First-principles data

compound; space group; case; method; remark; change in rigid work of separation per V atom relative to the pure crystal [eV]; maximum traction under rigid separation (estimated at the r2SCAN peak-traction opening) [GPa]; relative change in peak traction compared with the pure crystal, estimated at the r2SCAN peak opening [%]
hexagonal tantalum nitride; #187; (10-10) cleavage with V replacing Ta atoms at the fracture plane, WC-type lattice, V density 2.95 nm⁻² or 1 in 4 primitive plane cells, charge-neutral cell, cut between atomic layers 1.70 Å apart, exposing N on one side and Ta on the other; r2SCAN+rVV10 on r2SCAN geometries; "not checked against measurements; r2SCAN probably overstates the clean faces' magnetism"; -0.90; 60.9; -6.2